Y2Mn2CoNiGe4 (C222) by hybrid DFT (HSE06) (remark: doubtful: the cell isn't fully relaxed) → average volume per atom 17 Å³ per atom
CuTiHf (I4mm, no. 107) by PET-OMat-S (machine-learned potential) → softest optical mode frequency at q = 0 (negative if unstable) 133.1 1/cm
SnMoW2C4 (P3m1, no. 156) by r2SCAN-L → average volume per atom 13 Å³ per atom
GaSiO3 (P-31m, no. 162) by DFT (PBEsol) → elastic stiffness c13 77.03 GPa, elastic stiffness c33 216.2 GPa, elastic stiffness c44 51.27 GPa, polycrystalline Poisson's ratio ν (Hill average) 0.286, aggregate compressional wave velocity VP 7.634 km/s, shear sound speed (polycrystalline) 4.178 km/s
Sn2ZnCuSb4 (I-4, no. 82), at 4.5 gigapascals by DFT (r2SCAN) (remark: without LO-TO splitting) → ω_max(Γ) 236 1/cm
RhRuMnGe (F-43m, no. 216) by HSE12 → theoretical energy gap 0.0 eV
PdNiReSe6 (P312, no. 149) by hybrid DFT (HSE06) → D(E) averaged from about 0.2 eV below to about 0.2 eV above EF 0.608 states/eV per atom
Mo5Ta (Cmmm, no. 65) by DFT (r2SCAN) → density ρ 11.45 g/cm³, mean nearest-neighbor separation 2.735 Å, cell length a 4.487 Å, b lattice parameter 9.536 Å, unit-cell edge length c 4.480 Å, average distance from the Mo site to its 8 nearest neighbors 2.746 Å
ordered Hf0.5Zr0.5TaGe (I4mm, no. 107) by optB86b-vdW → ΔEf -0.6 eV/atom
Li2HgGeTe4 (I-42m) by DFT (PBEsol) → elastic stiffness c13 22.45 GPa, elastic stiffness c33 33.45 GPa, elastic stiffness c44 7.12 GPa, polycrystalline Poisson's ratio ν (Hill average) 0.358, aggregate compressional wave velocity VP 2.731 km/s, shear sound speed (polycrystalline) 1.284 km/s
LiTa2 (P2_1/m, no. 11) by hybrid DFT (HSE06) → theoretical energy gap 0.0 eV
CaCdF2Cl2 (P2/m) by rVV10 → bulk modulus B 28 GPa